NbWMo2Se8 (P-6m2), +1.5% uniaxial strain along [1-100]; rev-vdW-DF2; calculated VBM–CBM gap: 0.00 eV
PbGe4 (I-4m2, #119); optB88-vdW (remark: doubtful); density of electronic states g(E) within roughly 0.2 eV on either side of the Fermi level: 0.153 states/eV per atom
Ge4STeSe2 (Pm), -1.5% biaxial strain in the (001) plane, other dimensions held; PBE0@PBE; calculated E_g (direct): 1.810 eV
K2SbNbO6 (Pmm2, #25); r²SCAN; average electron effective mass: 0.27 m_e
Mo4SSe7 (P3m1, #156), -1.5% biaxial strain in the (0001) plane, other dimensions held; HSE06@PBE; calculated E_g (direct): 1.782 eV
Ruddlesden-Popper Sr2ZrO4 (I4/mmm), -1.5% biaxial strain in the (001) plane; PBEsol; calculated VBM–CBM gap: 3.34 eV
Al3Nb3N8 (P-6, #174), at 15 GPa; HSE06@PBE; calculated E_g (direct): 2.923 eV
AuInSe2 (I4/mcm, #140); r²SCAN; heat of formation: -0.07 eV/atom
HfPtS4 (P2/m, #10), +1.5% biaxial strain in the (100) plane, other dimensions held; HSE06@PBE; calculated VBM–CBM gap: 1.44 eV
Janus SnSSe (P3m1, #156); LDA; heat of formation: -0.49 eV/atom
RuOS (Pmn2_1, #31), +1.6% biaxial strain in the (001) plane; PBEsol; length of lattice vector a: 3.372 Å; b-axis lattice constant: 5.277 Å; c-axis lattice parameter: 4.097 Å; ρ: 6.795 g/cm^3; ⟨d_NN⟩: 1.884 Å; distance from ruthenium to the closest atom in its first coordination shell: 2.183 Å
periclase (MgO); SevenNet-0 (machine-learned potential) (remark: doubtful: it includes the strain energy of another functional's geometry); heat of formation: -2.72 eV/atom [experiment: formation enthalpy -601.6 kJ/mol]
TiVCo2Si2 (Pmc2_1, #26); PBE; longest Co bond length in the first coordination shell: 2.815 Å
W6MoN7 (P-6m2, #187), +1% biaxial strain in the (11-20) plane; CHGNet 0.3.0 (machine-learned potential); strain-induced change in total energy: 2.763 meV per atom; average in-plane stress (tensile positive): 3.978 GPa
PbCl2, nanosheet, +4.5% biaxial strain in its plane; WC (remark: without LO-TO splitting); ω_max(Γ): 163 1/cm
Co4NiSi10 (R-3m), +4.5% shear strain between [1-100] and [0001]; PBEsol; calculated VBM–CBM gap: 0.00 eV
InF3 (R-3c, #167); GW (G0W0 from PBE); calculated VBM–CBM gap: 7.21 eV [experiment: band gap 8.2 eV]
TaVN (P4/nmm, #129); PBEsol; calculated VBM–CBM gap: 0.00 eV
Pb2HfTiO6 (Fm-3m, #225); AM05; average volume per atom: 12.9 Å³/atom
Ni (Fm-3m, #225); r²SCAN; magnetic moment: 0.72 μ_B/atom [experiment: saturation moment per atom 0.61 μB (fcc, 0 K)]
HfSnO4 (Cmmm, #65); PBEsol; heat of formation: -2.61 eV/atom
TaAsI (P-6m2, #187), on the lattice of TaPI; PBE+D3(BJ); density of electronic states g(E) within roughly 0.4 eV on either side of the Fermi level: 0.603 states/eV per atom
VSn2 (P6222); WC; density of electronic states g(E) within roughly 0.2 eV on either side of the Fermi level: 0.636 states/eV per atom; spin polarisation of the electronic states near the Fermi level: 26.29 %; max. atomic spin moment m_s: 0.730 Bohr magnetons
Fe5CoPtNi (P4/mmm), +1.6% uniaxial strain along [010]; PBEsol; magnetic moment: 1.92 μ_B/atom